Computed values

formula  system  method  remark  energy of the conduction valley at 0.25 of the way from K to H relative to the band edge (undoped host) [eV]  change on doping in the energy of the conduction valley at 0.25 of the way from K to H relative to the band edge [eV]  depth of the valence valley at K below the valence band edge (undoped host) [eV]  change on doping in the depth of the valence valley at K below the valence band edge [eV]
Sb-doped 2H-MoSe2 (P63/mmc) with 2.08% of Se sites substituted (6.7×10²⁰ cm⁻³)  non-SOC calculation, bulk layered phase, ordered array of charge-neutral dopants, undoped lattice constants from r2SCAN+rVV10  TASK on r2SCAN+rVV10 geometries  not checked against measurements  0.032  0.024  0.330  -0.114